formula & space group & case & theory & remark & result \\
\hline
ZnInGaO4 & #160 & Bi-for-Zn substitution, μi = μi(pure element) for every species & r2SCAN with HSE06 band edges & not checked against measurements & defect formation energy E^f for a mid-gap Fermi level 1.22 eV; most stable charge state with the Fermi level at midgap 1 e \\
p(2×2) asymmetric-dimer reconstruction of clean Si(100) & - & N atom (bonded to O and N, and to Si of the surface) of intact adsorbed N2O, coverage 0.85 × 10¹⁴ cm⁻² & HSE06 ΔSCF on r2SCAN+rVV10 geometries & not checked against measurements; at best metastable, as a reacted form is lower; less sure, as electrons probably drifted into a level that the hole pulls down & core-level N 1s binding-energy shift (relative to N bonded to N and O in gaseous N2O) -5.84 eV \\
α-cristobalite SiO2(101) with 4.9 single silanols per nm² & - & band of the O-H stretch of hydrogen-bonded OH bonded to Si (the higher in wavenumber of 2 such; one mode per cell) at the reacting site after the step O-H* + SiMe2(NMe2)2 → O-SiMe2(NMe2)* + HNMe2, 1.6 nm² cell & PBEsol & such values missed their lab check in r2SCAN+rVV10; the product may have lower forms & band position (harmonic approximation) 3264 cm^-1 \\
β-Si3N4(0001) with 6.0 NH2 and 6.0 NH per nm², then modified (NH2 replaced by Cl: 0.7 per nm²) & - & recoil ejection of Cl from the surface, Cl coordinated to 1 Si of the surface and sitting 0.48 Å below the top atom, one run after a 6.45 eV kick straight out along the normal, lateral cell area 1.50 nm², 0 K & r2SCAN molecular dynamics & the fragment may still share charge with the slab where its flight was stopped & E⊥(Cl) at t = 8.8 fs 5.70 eV; E⊥(Cl) at t = 19.3 fs 4.56 eV; E⊥(Cl) at t = 29.8 fs 3.77 eV; E⊥(Cl) at t = 40.3 fs 3.25 eV; E⊥(Cl) at t = 52.3 fs 2.87 eV \\